compound; symmetry; case; theory; remark; result
Sc2O; -; (101)-cut slab, about 12 Å thick, with Lu for the outermost Sc; r2SCAN meta-GGA; -; WF 3.18 eV
La3AgO6; P2/m, no. 10; -; HSE06 hybrid DFT; -; "onset of the high-absorption region (α ≥ 10/μm) 3.127 eV; reflectance at 589 nm 16.42 %; refractive index at 589 nm 2.362; extinction coefficient at 589 nm 0.000; refractive index at 193 nm 2.310; extinction coefficient at 193 nm 0.332"
Mg3CdSe4; P-43m; -; WC; doubtful: it includes the strain energy of another functional's geometry; formation energy referenced to the F-43m phases of CdSe and MgSe 0.943 meV/atom
Mg2ZrO4; C2/m, no. 12; (010)-oriented surface, 8.3 Å film; r2SCAN+rVV10; -; surface energy γ 1.73 J m⁻²
Ti4TaRu5; P4/mmm, no. 123; (110)-oriented surface, 8.7 Å film; vdW-DF-cx; doubtful: it includes the strain energy of another functional's geometry; surface energy γ 2.90 J m⁻²
Sc2Ru12P7; P-6, no. 174; -; HSE06 hybrid DFT; -; density of states N(E) averaged over approximately E_F ± 0.4 eV 0.336 states/eV per atom
Y5RhAu4; P4/mmm, no. 123; neutral V(Y) defect (site 2 of 3), 40-atom cell, from the pure elements; r2SCAN+SOC; doubtful: it includes the strain energy of another functional's geometry; E_form 2.42 eV
Zr3CrO; Cmcm; -; r2SCAN meta-GGA; -; cell volume per atom 16.4 Å3/atom
ZrV3Mo2N6; P3m1, no. 156; neutral v(Zr) defect, 48-atom cell, from the pure elements; r2SCAN meta-GGA; -; E_form 1.89 eV
In3GaAl8As12; Cm, no. 8; -; PET-OMAD-S (machine-learned potential); -; "longitudinal wave speed c_L in a polycrystal 4.909 km s⁻¹; S-wave velocity of the polycrystalline material 2.707 km s⁻¹; Θ_D (elastic) 310.9 K"
Cr2Se2ClI; Pmm2; sheet, 1 layer; revTPSS; doubtful: it includes the strain energy of another functional's geometry; E_f -0.69 eV atom⁻¹
BaSrMgH6; P3m1, no. 156; -; WC; doubtful; m_e* 0.41 mₑ